{"formula": "AuGa₂NiSr", "sg": "P4/nmm", "xc": "r²SCAN", "magnitude of the Ni quadrupole coupling constant [MHz]": 4.98, "highest-frequency Ni NQR line [MHz]": 2.49}
{"formula": "C₇H₈ClNO₆", "sg": "P1̄", "xc": "r2SCAN+rVV10", "magnitude of the Cl quadrupole coupling constant [MHz]": 0.665, "highest-frequency Cl NQR line [MHz]": 0.372}
{"formula": "HfNb₂Ti₄", "sg": "R3̄m", "xc": "r²SCAN", "magnitude of the Nb quadrupole coupling constant [MHz]": 0.722, "highest-frequency Nb NQR line [MHz]": 0.120}
{"formula": "BrCl₂GeITl₂", "sg": "I4mm", "xc": "r2SCAN+rVV10", "magnitude of the I quadrupole coupling constant [MHz]": 237, "highest-frequency I NQR line [MHz]": 71.2, "EFG tensor eigenvalue V_zz for Br [×10²¹ V/m²]": 19.3, "EFG asymmetry parameter η at the Br site": 0.00, "magnitude of the Br quadrupole coupling constant [MHz]": 144, "highest-frequency Br NQR line [MHz]": 72.0}